Simulation summary

- lanthanum and molybdenum co-doped ZrO2, monoclinic P21/c polymorph, 12.5% and 6.25% of cation sites respectively, relaxed lattice parameters and positions (zero stress), one Zr26La4Mo2O64 SQS, no configurational averaging: r2SCAN+rVV10 (remark: not checked against measurements; the monoclinic phase is strongly distorted) mean high-frequency relative permittivity 4.98
- yttrium and tungsten co-doped Hf0.5Zr0.5O2, monoclinic P21/c polymorph, 6.25% and 3.12% of cation sites respectively, relaxed lattice parameters and positions (zero stress), one Zr15Hf14Y2WO64 SQS, no configurational averaging: GGA-PBEsol (remark: not checked against measurements) mean high-frequency relative permittivity 5.17
- silicon and titanium co-doped ZrO2, monoclinic P21/c polymorph, 3.12% and 3.12% of cation sites respectively, relaxed lattice parameters and positions (zero stress), one Zr30SiTiO64 SQS, no configurational averaging: LDA (remark: not checked against measurements) mean high-frequency relative permittivity 5.29
- tetragonal (P42/nmc) HfO2 with La on 3.12% of the cation sites and V on 3.12% of the cation sites, stress-free, one quasi-random Hf30LaVO64 cell: GGA-PBEsol (remark: not checked against measurements; the tetragonal cell is distorted, and is tetragonal only on average) mean high-frequency relative permittivity 5.19
- polar orthorhombic Hf0.5Zr0.5O2 (space group Pca2_1) with 3.12% of the cations replaced by Sc and 1.56% of the anions replaced by H, relaxed lattice parameters and positions (zero stress), one Zr16Hf15ScO63H SQS, no configurational averaging: LDA (remark: not checked against measurements) mean high-frequency relative permittivity 5.34
- calcium and tungsten co-doped HfO2, monoclinic P21/c polymorph, 3.12% and 3.12% of cation sites respectively, relaxed lattice parameters and positions (zero stress), one Hf30CaWO64 SQS, no configurational averaging: HSE06 (remark: not checked against measurements) mean high-frequency relative permittivity 4.30
- t-phase Hf0.5Zr0.5O2 (space group P42/nmc) with 9.38 cation% La and 9.38 cation% V, relaxed lattice parameters and positions (zero stress), one Hf13Zr13La3V3O64 SQS, no configurational averaging: r2SCAN+rVV10 (remark: not checked against measurements; the tetragonal cell is distorted, and is tetragonal only on average) mean high-frequency relative permittivity 5.04
- Sn-doped t-ZrO2 (P42/nmc, 6.25% Sn on cation sites), -2% biaxial strain relative to the polar phase's (001) plane, lowest-energy orientation for this phase, one Zr30Sn2O64 SQS cell: GGA-PBEsol (remark: not checked against measurements) mean high-frequency relative permittivity 5.55
- Sc- and W-codoped o-ZrO2 (Pca2₁), Sc at 12.5% and W at 6.25% of the cation sublattice, relaxed lattice parameters and positions (zero stress), one Zr26Sc4W2O64 SQS, no configurational averaging: r2SCAN+rVV10 (remark: not checked against measurements) mean high-frequency relative permittivity 5.13
- yttrium and tungsten co-doped HfO2, monoclinic P21/c polymorph, 12.5% and 6.25% of cation sites respectively, relaxed lattice parameters and positions (zero stress), one Hf26Y4W2O64 SQS, no configurational averaging: r²SCAN (remark: not checked against measurements) mean high-frequency relative permittivity 4.62
- polar orthorhombic Hf0.5Zr0.5O2 (space group Pca2_1) with 6.25% of the cations replaced by Al and 3.12% of the anions replaced by Cl, relaxed lattice parameters and positions (zero stress), one Hf15Zr15Al2O62Cl2 SQS, no configurational averaging: HSE06 (remark: not checked against measurements) mean high-frequency relative permittivity 4.47
- tetragonal (P42/nmc) ZrO2 with La on 12.5% of the cation sites and W on 6.25% of the cation sites, stress-free, one quasi-random Zr26La4W2O64 cell: HSE06 (remark: not checked against measurements; the tetragonal cell is distorted, and is tetragonal only on average; the cell is held, and may deform if free) mean high-frequency relative permittivity 4.65
- monoclinic (P21/c) HfO2 with Y on 3.12% of cation sites and H on 1.56% of anion sites, relaxed lattice parameters and positions (zero stress), one Hf31YO63H SQS, no configurational averaging: r2SCAN+rVV10 (remark: not checked against measurements) mean high-frequency relative permittivity 4.56
- strontium and tantalum co-doped ZrO2, monoclinic P21/c polymorph, 6.25% and 12.5% of cation sites respectively, relaxed lattice parameters and positions (zero stress), one Zr26Ta4Sr2O64 SQS, no configurational averaging: GGA-PBEsol (remark: not checked against measurements) mean high-frequency relative permittivity 5.33
- polar orthorhombic (Pca21) HfO2 with La on 3.12% of the cation sites and H on 1.56% of the anion sites, stress-free, one quasi-random Hf31LaO63H cell: HSE06 (remark: not checked against measurements) mean high-frequency relative permittivity 4.42
- Y- and Mo-codoped o-HfO2 (Pca2₁), Y at 6.25% and Mo at 3.12% of the cation sublattice, relaxed lattice parameters and positions (zero stress), one Hf29Y2MoO64 SQS, no configurational averaging: GGA-PBEsol (remark: not checked against measurements) mean high-frequency relative permittivity 5.26